HgTe (F-43m): theory against experiment

C44: calculated: r2SCAN+D4 20.4 GPa; MACE-MPA-0 (machine-learned potential) 20.94 GPa; RPBE 18.1 GPa; PET-OMat-S (machine-learned potential) 24.23 GPa; PET-MAD-S 1.6+D3(BJ) (machine-learned potential) 15.29 GPa; LDA 22.25 GPa; vdW-DF3-opt2 18.1 GPa; HSEsol 23.7 GPa; AM05 21.25 GPa; HSE06 22.5 GPa; PBE0 22.5 GPa; revPBE+D3 17.3 GPa; r2SCAN 20.26 GPa; r2SCAN+D3(BJ) 20.29 GPa | measured: 21.1 GPa (single crystal); 20.4 GPa (single crystal, 290 K); 21.2 GPa (cubic); 20.5 GPa (zincblende, 300 K)
C12: calculated: PBE0 35.2 GPa; revPBE+D3 36.9 GPa; r2SCAN+D4 36.9 GPa; PET-OMat-S+D3(BJ) (machine-learned potential) 35.25 GPa; PBEsol 36.78 GPa; LDA 41.8 GPa; r2SCAN0 38.5 GPa; PBE 29.61 GPa; HSE06 34.5 GPa; PET-OMAD-S (machine-learned potential) 34.89 GPa; r2SCAN 34.92 GPa; SevenNet-0 (machine-learned potential) 29.45 GPa; vdW-DF2 22.6 GPa; SevenNet-l3i5 (machine-learned potential) 29.03 GPa | measured: 36.6 GPa (zinc blende, 300 K)
Grüneisen parameter at 300 K: calculated: r2SCAN 0.72; PBEsol 0.598 | measured: -1.2 (limit T to 0 K, from thermal data)